Within r2SCAN+rVV10, COS adsorbed on bare CoSi2(111), ending in a Si-Co-Si trilayer (coverage 0.91 per nm², intact) (remark: at best metastable, as a reacted form is lower in r2SCAN+rVV10) is found to have a surface deformation energy of 0.14 eV, an E_def(adsorbate) of 3.30 eV, an adsorbate-slab interaction energy, excluding deformation energies of -4.78 eV, an E_c^nl contribution to E_ads of -0.30 eV, a change in zero-point energy upon adsorption of 0.01 eV and a highest-frequency harmonic mode of the adsorbate of 1207 cm-1. the gas-phase reaction CH3CH(CH3)OH → CH3CHCH2 + H2O was studied in rev-vdW-DF2//PBE0-D3(BJ) (remark: not checked against measurements), where its ΔH_298K of reaction equals 55.6 kJ/mol. CH₃CHCH* → CH₂CHCH* + H* on the Si-terminated tetragonal MoSi₂(112) surface was studied in RPBE//rev-vdW-DF2, where its forward activation barrier from the adsorbed reactant equals 1.02 eV. SiH2Cl2 adsorbed on bare Si0.5Ge0.5(100), with buckled dimers (p(2×2)) (coverage 0.82 per nm², intact) was studied in rev-vdW-DF2//r2SCAN+rVV10 (remark: the same calculation in r2SCAN+rVV10 missed its lab check; one random arrangement of the alloy; at best metastable, as a reacted form is lower in r2SCAN+rVV10), where its energy of adsorption, negative when adsorption is favorable equals -0.42 eV. Within rev-vdW-DF2, I in place of one Ni atom 4.2 Å below the Al/Ni-terminated NiAl(110) surface is found to have a height of the iodine atom over the uppermost atoms of the pristine surface of -3.92 Å, an off-site relaxation distance of iodine of 0.24 Å, a closest iodine–aluminum contact distance of 2.68 Å, a closest iodine–nickel contact distance of 2.76 Å, a Bader effective charge of I of -1.12 e and a max. host atom displacement of 0.49 Å. missing O atom near the interface of amorphous HfO₂ with amorphous InGa₃Zn₂O₈ (at a depth of 2.5 Å in amorphous InGa₃Zn₂O₈ from interface 1, with 2 Ga and 1 In nearest neighbors) was studied in TASK (remark: one site in one model; shallow levels aren't counted; includes a wider rearrangement of the stack; a lower structure may be missing), where its stable charge state at the a-InGa₃Zn₂O₈ VBM equals 2 e and its defect charge state with the Fermi level at the conduction band edge of amorphous InGa₃Zn₂O₈ equals 0.00 e. Within LAK on r2SCAN geometries, a Zn atom (bonded to 4 O; 3.92 Å from the defect) at an O vacancy (charge 0; the missing O was bonded to 4 Zn; nearest metals Zn at 1.4 Å, Zn at 1.7 Å, Zn at 2.1 Å, Zn at 2.5 Å and Zn at 3.6 Å) in amorphous In-Zn oxide (In:Zn = 1:5) (remark: such values missed their lab check; a learned potential made the glass) is found to have a ⁶⁷Zn NQCC (C_Q) of -23.7 MHz. A Zn atom (bonded to 4 O; 3.59 Å from the defect) at interstitial H (charge -1; as H on metal; nearest metals Zn at 1.7 Å, Zn at 1.8 Å, Zn at 2.7 Å, Zn at 3.1 Å and Zn at 3.2 Å) in amorphous indium gallium zinc oxide with an atomic ratio of In:Ga:Zn = 5:1:6 was studied in r²SCAN (remark: not checked against measurements; a learned potential made the glass; usually not the lowest form at this charge; without the cell's charged background, about 0.2 eV higher per unit of positive charge; with the core hole its sign may differ), where its ΔE_B(Zn 1s, initial state) with respect to the pristine-film Zn average equals 0.08 eV and its initial-state Zn 1s core-level shift (CLS) from the same atom's binding energy in the pristine structure equals 0.00 eV. Within rev-vdW-DF2, atomic F adsorbed on TiN(111), with a full layer of NH in the places of the next N (coverage 1.08 per nm²) (remark: not checked against measurements; an idealized termination; a bond of the surface opens) is found to have an energy of adsorption, negative when adsorption is favorable of -4.38 eV and an adsorption energy relative to ½ F₂ of -3.20 eV. Within GGA-PBEsol, gadolinium-doped Hf₀.₅Zr₀.₅O₂ in the polar Pca2_1 phase, Gd on 6.25% of cation sites with compensating V_O on 1.56% of O sites (coherent with the (001) plane of the polar phase at +3% biaxial strain, in its own most stable orientation, one SQS supercell (Hf₁₅Zr₁₅Gd₂O₆₃)) (remark: not checked against measurements) is found to have a min(a_pc, b_pc, c_pc) of 4.962 Å, an intermediate pseudocubic lattice parameter of 5.204 Å and a longest cell edge in the pseudocubic setting of 5.417 Å. The reaction 1/2 Cl2(g) → Cl(surface) on Ru(0001) surface carrying 15.9 adsorbed chlorine atoms per nm², with no termination before adsorption (0.76 nm² surface cell) was studied in RPBE//r2SCAN+rVV10 (remark: r2SCAN+rVV10 missed its lab check; a rebuilt layer, which a real surface needn't reach), where its coverage-averaged reaction energy, 0 → this coverage equals -0.88 eV and its average reaction energy from 11.9 per nm² to this coverage equals 0.05 eV. Al,Ta-codoped polar orthorhombic ZrO₂ (Pca2₁) with 6.25% Al and 6.25% Ta on the cation sites (no applied stress, one SQS realization with cell contents Zr₂₈Al₂Ta₂O₆₄) was studied in r2SCAN+rVV10, where its density equals 6.196 g/cm³ and its effective frequency of the polar phonons equals 299 cm-1. Within HSE06 on r2SCAN geometries, an O atom (bonded to 1 In, 1 Ga and 1 Zn; 2.78 Å from the defect) at an O vacancy holding one H (charge -1; as H on metal; the missing O was bonded to 1 In, 2 Ga and 1 Zn; nearest metals Ga at 1.8 Å, In at 2.5 Å, Ga at 2.5 Å, Zn at 2.7 Å and Zn at 2.9 Å) in low-density non-crystalline InGaZnO₄ (mass density 5.53 g/cm³) (remark: such values missed their lab check; a learned potential made the glass; it may ionize in a larger cell; metals trap two of the electrons, and in HSE06 such forms are almost never as stable as charge +1; includes a lasting rearrangement of the glass) is found to have a nuclear quadrupole coupling constant C_Q of ¹⁷O of 5.21 MHz. An ordered monolayer of the thiol C6H6S (R-SH → RS* + H*, R = phenyl, H* on a surface anion) on bare (-111)-oriented monoclinic HfO₂ surface (2.29 × 10¹⁴ molecules/cm², 1 per cell) was studied in rev-vdW-DF2 (remark: this kind of calculation missed its lab check; such tilts were far too large), where its cant angle of the chains from the surface normal equals 59 degrees. Cl at the Al position in Al₃Hf intermetallic in I4/mmm, No. 139 (Al site (2b) in the TiAl3-type structure) was studied in r²SCAN, where its Ω_rel (supercell size: 256 sites) equals 1.5 Å³, its distance from the point-defect atom to the closest hafnium atom equals 2.62 Å and its net atomic charge of the Cl defect atom from Bader analysis equals -0.98 e. A top Mg atom (originally bonded to 5 F) carrying 1 acac (the surface has 1 F fewer) on MgF₂(110) surface (1.58 nm² surface cell) was studied in r2SCAN+rVV10, where its net Bader charge on the Mg atom equals 1.80 e, its total ligand charge from Bader analysis equals -0.86 e, its outward atomic displacement of Mg equals 0.15 Å, its minimum bond length of the Mg atom to the surface equals 2.01 Å and its number of surface atoms still bonded to the Mg atom equals 5.